Computed values

Rh (Fm-3m), cleavage fracture on a (111) plane decorated with Co_Rh substitutional defects, cobalt sheet concentration 4.0/nm², equivalent to 1 in every 4 primitive planar cells, neutral supercell, split at an interlayer distance of 2.19 Å | r2SCAN+rVV10 on r2SCAN geometries (remark: not checked against measurements; r2SCAN probably overstates the clean faces' magnetism) | relaxed cleavage energy (sum over both faces): 5.25 J m-2
SrF2 (Fm-3m), cleavage on the (111) plane, fluorite-type structure, cut between atomic planes 1.67 Å apart, with F outermost on both sides | PBEsol on rescaled r2SCAN geometries (remark: not checked against measurements) | relaxed W_sep (1×1 cell, total for the two surfaces): 0.766 J m-2 | sum of the unrelaxed surface energies of the two cleavage faces (γ1 + γ2): 0.772 J m-2 | peak cohesive stress in unrelaxed cleavage, approximated by the stress at r2SCAN's peak-stress opening: 7.07 GPa